Computed values

Calculations on B in place of one Cu atom 2.5 Å below the Cu(110) surface with rev-vdW-DF2 (remark: this method missed its lab check on pure metals; reference state: a whole plane shifted sideways, so it may depend on the slab's size) yield a segregation energy (from the like site 3.7 Å deep, negative if this site is favored) of -0.10 eV.

With DFT (r2SCAN), we obtain for Ge on N's site at the extrinsic stacking fault on (0001) in GaN (P63mc) (charge -1) (remark: not checked against measurements) a segregation energy (on the site nearest the fault plane, negative if bound, from the side of the polar fault on which the guest's energy is lower) of -0.018 eV and a segregation energy (on the lowest site near the fault, negative if bound, from the side of the polar fault on which the guest's energy is lower) of -0.049 eV.

Calculations on Se replacing Si at the coherent twin interface with (111) twin plane in carborundum (SiC) (F4̄3m, no. 216) (rotational twin, defect charge q = 0) with HSE06 on r2SCAN geometries (remark: not checked against measurements; a lower structure may be missing) yield a segregation energy (on the site nearest the fault plane, negative if bound) of 0.173 eV and a segregation energy (on the lowest site near the fault, negative if bound) of -0.124 eV.

Calculations on Sb substituting for Ru at the I2 intrinsic stacking fault on (0001) in elemental ruthenium (Ru) (P6₃/mmc, no. 194) with DFT (r2SCAN) (remark: not checked against measurements; the reference site may not be converged) yield a segregation energy (on the site nearest the fault plane, negative if bound) of -0.845 eV.

With BEEF-vdW on rescaled rev-vdW-DF2 geometries, we obtain for Ni_Co in CoSi(100) (Co/Si-terminated, site depth 0.9 Å) (remark: the same calculation in rev-vdW-DF2 missed its lab check on pure metals) a segregation energy (from the like site 4.3 Å deep, negative if this site is favored) of -0.07 eV.

Calculations on interstitial Li at the intrinsic stacking fault on (111) in Ge (Fd-3m) (charge +1) with HSE06 on r2SCAN geometries (VASP) (remark: not checked against measurements; the reference site may not be converged) yield a segregation energy (on the lowest site in the fault, negative if bound) of -0.100 eV.

Calculations on substitutional Ag on the Ir site at the maximum of the generalized stacking fault energy (GSFE) curve for 1/6[112̄] slip on the (111) plane in iridium (Ir) (Fm3̄m, no. 225) with RPBE on r2SCAN geometries (remark: not checked against measurements) yield a segregation energy (on the site nearest the fault plane, negative if bound) of -0.297 eV.

With r2SCAN (VASP), we obtain for Si replacing Ga at the coherent twin interface with (111) twin plane in gallium monoarsenide (GaAs) (F4̄3m, no. 216) (rotational twin, defect charge q = +1) (remark: not checked against measurements; uncertain by about 0.005 eV from the potential step across the fault) a segregation energy (on the site nearest the fault plane, negative if bound, from the side of the polar fault on which the guest's energy is lower) of 0.004 eV and a segregation energy (on the lowest site near the fault, negative if bound, from the side of the polar fault on which the guest's energy is lower) of -0.017 eV.

Calculations on Mg replacing Mo at the coherent twin interface with (112) twin plane in molybdenum (Mo) (Im3̄m, no. 229) with DFT (r2SCAN) (remark: not checked against measurements) yield a segregation energy (on the site nearest the fault plane, negative if bound) of 0.020 eV and a segregation energy (on the lowest site near the fault, negative if bound) of -0.022 eV.

With RPBE on r2SCAN geometries, we obtain for a single Ru vacancy at the fault corresponding to the maximum of the [001](110) generalized stacking fault energy curve of ruthenium monoaluminide (RuAl) (Pm3̄m, no. 221) (remark: not checked against measurements; the reference site may not be converged; the straight path's top, though a path that relaxes sideways is lower) a segregation energy (on the site nearest the fault plane, negative if bound) of -0.605 eV.